Simulation summary

bare Ru(0001) slab, reaction Hf(MeCp)2Me(OMe) → Hf(MeCp)2(OMe)* + Me* (Hf(MeCp)2Me(OMe) = methoxo(methyl)bis(methylcyclopentadienyl)hafnium) at a full inhibitor layer of ethanol (bound by EtOH → C2H5O* + ½ H2; 5.7 per nm²), 1.57 nm² supercell | rev-vdW-DF2//r2SCAN+rVV10 (remark: not checked against measurements; a product has no bond to the surface, and might desorb; the inhibitors move aside, over an unknown barrier) | ΔE_rxn (separated reactants → adsorbed products): 0.69 eV
SiFCH3(ads) → SiCH3(ads) + F(ads) on Si-terminated CoSi2(111) | r2SCAN+rVV10//rev-vdW-DF2 (remark: not checked against measurements) | reaction energy at infinite separation of the adsorbed species: 0.00 eV
the reaction dmap* + O* → CH3N(CH2)CH2CH(CH3)O* + OH* on Ni(111), dmap: 1-dimethylamino-2-propoxide | RPBE//rev-vdW-DF2 (remark: not checked against measurements) | reaction energy at infinite separation of the adsorbed species: 0.46 eV
amorphous SiO2 with 4.1 OH per nm², reaction O-H* + Zr(NMe2)4 → O-Zr(NMe2)3* + HNMe2 (with further changes of bonds; Zr(NMe2)4 = tetrakis(dimethylamido)zirconium), 1.45 nm² cell | ωB97M-V//r2SCAN+rVV10 (remark: not checked against measurements; one patch of a glass that a learned potential made; other bonds change too; the slab has a lower form) | ΔE_rxn (separated reactants → adsorbed products): -3.36 eV | overall energy change of reaction from isolated reactants to isolated products: -2.03 eV | by-product desorption energy: 1.34 eV
Ge(001)-(2×1) with all other surface sites capped by H, reaction GeH3* + H* → GeH2* + H2(g) (elimination from an adsorbed fragment; the group's H leaves with the other site's H) at neighbouring atoms of two dimers in one row (Ge-GeH3 and Ge-H), 2.56 nm² surface cell | rev-vdW-DF2//r2SCAN+rVV10 (remark: not checked against measurements) | reaction energy to the separated products: 0.65 eV | E_rxn, adsorbed final state, no desorption: 1.75 eV
the reaction PF2* → PF* + F* on Si-terminated Mo3Si(110) | optB88-vdW//rev-vdW-DF2 (remark: not checked against measurements) | reaction energy at infinite separation of the adsorbed species: -0.71 eV
CH3C(CH3)CH3(ads) → CH3C(CH2)CH3(ads) + H(ads) on Al-terminated RuAl(100) | optB88-vdW//rev-vdW-DF2 (remark: not checked against measurements) | reaction energy at infinite separation of the adsorbed species: 0.33 eV
a-Al2O3 with an OH site density of 7.2 sites/nm², reaction O-[C4H12NSi]* + MoO2Br2 → O-MoOBr2(O[C4H12NSi])* at a full inhibitor layer of bis(dimethylamino)dimethylsilane (bound by SiMe2(NMe2)2 + H* → SiC4H12N* + C2H7N; 1.8 per nm²), 1.11 nm² supercell | optB88-vdW//r2SCAN+rVV10 (remark: not checked against measurements; one patch of a glass that a learned potential made; the slab has a lower form) | ΔE_rxn (separated reactants → adsorbed products): -0.84 eV
bilayer-stepped 4H-SiC(000-1), otherwise H-saturated, reaction SiHCl(g) → SiHCl* (addition to dangling bonds; one Si atom bonds to the bare site) at a bare Si atom at a step's edge, H on an adjacent Si, 2.62 nm² surface cell | rev-vdW-DF2//r2SCAN+rVV10 (remark: not checked against measurements) | reaction energy relative to the separated reactants: -2.12 eV
the reaction SiIN(C(CH3)(NCH3))(CH3)* → SiN(C(CH3)(NCH3))(CH3)* + I* on Ni-terminated δ-Ni2Si(100) (axes b < a < c) | RPBE//rev-vdW-DF2 (remark: not checked against measurements; an adsorbate has partly split; the surface itself rearranges) | reaction energy at infinite separation of the adsorbed species: -0.93 eV
amorphous SiBCN with 8% H (modelled as Si28B24N54C8H10), reaction B-N + H2O → B-OH + H-N of one molecule with one B-N bond, at one 1.43 Å bond picked as typical, with the attacked B bonded to 3 N, and the leaving N to 3 B at angles of 111° and 123° to the bond | PBE0-D3(BJ) on r2SCAN+rVV10 geometries (remark: the same calculation in r2SCAN+rVV10 missed its lab check on reaction energies; the glass is a bond-switching model; this glass's gap and easiest reactions may be those of defects; the attacked bond doesn't fully break) | product-state energy with the free molecule plus empty glass as the zero of energy (negative = more stable): 0.26 eV
SiFI3* -> SiFI2* + I* on RhSi(011) with the MnP structure, Si-terminated, in the b < a < c setting | optB88-vdW//rev-vdW-DF2 (remark: not checked against measurements) | reaction energy at infinite separation of the adsorbed species: -1.53 eV
Cu(111) with 1.1 Cl per nm² on its terrace, etch step *CuCl + *Cl → CuCl2(g) (the Cu is an adatom, and takes Cl from the terrace), 0.88 nm² cell | r2SCAN+rVV10 (remark: not checked against measurements) | energy of reaction to the adsorbed products, desorption energy not included: -0.12 eV
CH3NCH(a) → CH3N(a) + CH(a), θ-CuAl2(001), Al termination | r2SCAN+rVV10//rev-vdW-DF2 (remark: not checked against measurements) | reaction energy at infinite separation of the adsorbed species: -1.34 eV
otherwise hydrogen-covered silicon (001)-(2×1) surface with SB steps in the nonrebonded configuration, reaction Br* + H* → HBr(g) (recombinative desorption) at two neighbouring atoms of a step's edge (Si-Br and Ge-H), 4.73 nm² surface cell | r2SCAN+rVV10 (remark: not checked against measurements; a state with two lone dangling bonds may have a lower, spin-polarized form; its electronic state is in doubt) | reaction energy to the separated products: 2.88 eV
MoOCl3* decomposition to MoCl3* + O* over Mo/N-terminated β-Mo2N(001) | optB88-vdW//rev-vdW-DF2 (remark: this method puts whole depositions too far uphill) | reaction energy at infinite separation of the adsorbed species: 0.91 eV
bare Co(0001) slab, reaction Mo(MeCp)(CO)2(NO) → O* + C8H7MoNO2* (Mo(MeCp)(CO)2(NO) = dicarbonyl(methylcyclopentadienyl)(nitrosyl)molybdenum), 0.84 nm² supercell | optB88-vdW//r2SCAN+rVV10 (remark: not checked against measurements; other bonds change too) | reaction energy from the separated reactants to the adsorbed products, with the surface annealed: -5.09 eV
reaction Mo(Cp)* + H* → Mo* + CpH* on Mo(321) | optB88-vdW//rev-vdW-DF2 (remark: this method puts whole depositions too far uphill) | reaction energy at infinite separation of the adsorbed species: 0.75 eV
otherwise H-covered Si(001)-2×1, calculated in a cell of four dimers, reaction Cl* + H* → HCl(g) (recombinative desorption) at neighbouring atoms of two dimers in one row (Si-Cl and Si-H), 1.18 nm² surface cell | HSE06-D3(BJ)//r2SCAN+rVV10 with a CCSD(T) cluster correction (remark: not checked against measurements) | E_rxn, adsorbed final state, no desorption: 3.18 eV
H abstraction from adsorbed SiHOC(CH3)(CHC(CH3)(O)), giving SiOC(CH3)(CHC(CH3)(O))* + H*, on Ir(211) | optB88-vdW//rev-vdW-DF2 (remark: not checked against measurements) | reaction energy at infinite separation of the adsorbed species: -0.95 eV
the reaction Ir(acac)* + H* → Ir* + Hacac* on Si-terminated IrSi(011) (axes b < a < c), Hacac: acetylacetone (enol), acac: acetylacetonate | rev-vdW-DF2 (remark: this method puts whole depositions too far uphill) | reaction energy at infinite separation of the adsorbed species: 0.56 eV
amorphous Si3N4 surface with 4.3 NH2 nm⁻² and 4.3 NH nm⁻², reaction N-H* + SiHCl3 → N-SiCl3* + H2, 1.16 nm² supercell | r2SCAN+rVV10 (remark: not checked against measurements; its edge-sharing tetrahedra may be unusually reactive; one patch of a glass that a learned potential made; other bonds change too; the slab has a lower form) | ΔE_rxn (separated reactants → adsorbed products): -1.10 eV | overall energy change of reaction from isolated reactants to isolated products: -1.01 eV | by-product desorption energy: 0.09 eV
reaction AlH(CH3)Cl* → AlHCl* + CH3* on Al-terminated γ-TiAl(110) | r2SCAN+rVV10//rev-vdW-DF2 (remark: this method puts whole depositions too far uphill; the slab's lower magnetic state isn't used) | reaction energy at infinite separation of the adsorbed species: 0.45 eV
the reaction Ni(iPr-dad)2* → Ni(iPr-dad)* + iPr-dad* on Ni/Si-terminated NiSi(111), iPr-dad: 1,4-diisopropyl-1,4-diazabutadiene | optB88-vdW//rev-vdW-DF2 (remark: this method puts whole depositions too far uphill; the surface itself rearranges) | reaction energy at infinite separation of the adsorbed species: -3.98 eV
c-[CCCCHCHCH]* → CCHCHCHCC* on Rh(211) | rev-vdW-DF2 (remark: not checked against measurements) | reaction energy at infinite separation of the adsorbed species: -0.63 eV
surface reaction CH2NC_ads → CH2_ads + CN_ads over W(110) | optB88-vdW//rev-vdW-DF2 (remark: not checked against measurements) | reaction energy at infinite separation of the adsorbed species: -1.37 eV
hydroxylated hexagonal La2O3(0001) (10.0 OH nm⁻²), reaction OH* + MeSO3H → O3SMe* + H2O (surface group's replacement), 1.20 nm² surface cell | r2SCAN+rVV10 (remark: not checked against measurements) | E(separated products, best site found) − E(separated reactants): -1.76 eV
hydroxylated ZrO2(-111) in the monoclinic phase, with 4.5 bridging OH/nm², reaction C6H11* + H2O → C6H12O + H* at a full inhibitor layer of 3-hexyne (bound by hexyne + H* → C6H11*; 3.0 per nm²), 1.33 nm² supercell | HSE06-D3(BJ)//r2SCAN+rVV10 (remark: r2SCAN+rVV10 missed its lab check on layers' densities and losses) | ΔE_rxn (separated reactants → adsorbed products): -0.21 eV | overall energy change of reaction from isolated reactants to isolated products: 0.63 eV | by-product desorption energy: 0.84 eV
SiClF3(ads) → SiF3(ads) + Cl(ads) on Si-terminated Mo5Si3(110) | RPBE//rev-vdW-DF2 (remark: not checked against measurements) | reaction energy at infinite separation of the adsorbed species: -0.81 eV
a-TiO2 with an OH site density of 4.1 sites/nm², reaction [C2H5O]* + Ru(tmm)(CO)3 → [C2H5O]Ru(tmm)(CO)2* + CO (Ru(tmm)(CO)3 = tricarbonyl(trimethylenemethane)ruthenium) at a full inhibitor layer of ethanol (bound by EtOH + OH* → C2H5O* + H2O; 4.1 per nm²), 1.46 nm² supercell | rev-vdW-DF2//r2SCAN+rVV10 (remark: not checked against measurements; one patch of a glass that a learned potential made; the separated products may be too high) | overall energy change of reaction from isolated reactants to isolated products: 0.91 eV
Re(0001) with 3.8×10¹⁴ F/cm² on its terrace, etch step *ReF3 + *F → ReF4(g) (the Re is an adatom, and takes F from the terrace), 1.05 nm² surface cell | rev-vdW-DF2//r2SCAN+rVV10 (remark: not checked against measurements; the open-shell product is less sure) | reaction energy to the separated products: 4.05 eV | negative of the adsorption energy of the gaseous product in its most stable adsorbed form found: 3.84 eV
amorphous Si40C44H60 (SiC:H, [H] = 42 at.%), reaction Si-CH3 + HF → Si-F + CH4 of one molecule with one Si-CH3 bond, one reaction site selected for a low transition state, bond length 1.85 Å, 4 C on the attacked Si, 3 H and 1 Si on the leaving C, angles to that bond at C of 105°, 111° and 116° | PBE0-D3(BJ) on r2SCAN+rVV10 geometries (remark: the same calculation in r2SCAN+rVV10 missed its lab check on reaction energies; the glass is a bond-switching model) | E(reacted glass) + E(gas-phase by-product) − E(pristine glass) − E(gas-phase reactant): -1.61 eV